Computed values

## KNaTa₂O₆ (Fm-3m), Pb_Na center, 1 of 4 replaced
r²SCAN results
remark: doubtful
substitution energy: 2.50 eV

## Cr₂Pd₆Ni (Fmmm)
PET-OMat-S (machine-learned potential) results
remark: not the ground state
volume: 14.3 Å³/atom